Simulation summary

## Al3PN4 (P3m1, no. 156), on the lattice of Al3BN4
GGA-PBE results
calculated energy band gap: 0.0 eV

## SrPbHfTiO6 (Pmmm, no. 47)
mBJ results
calculated energy band gap: 3.0 eV